| formula | system | method | remark | mean Born effective charge of Ti along a [e] | mean Born effective charge of Ti along b [e] | mean Born effective charge of Ti along c [e] | mean Born effective charge of Ta along a [e] | mean Born effective charge of Ta along b [e] | mean Born effective charge of Ta along c [e] |
|---|---|---|---|---|---|---|---|---|---|
| anatase TiO2 co-doped with 1 Er and 1 Ta on Ti sites per 16 formula units | relaxed to zero stress, lowest-energy configuration sampled, SG P1, axes as in ideal anatase, a ≤ b | PBEsol on r2SCAN+rVV10 geometries | not checked against measurements | 6.35 | 6.35 | 5.58 | 7.62 | 8.20 | 6.57 |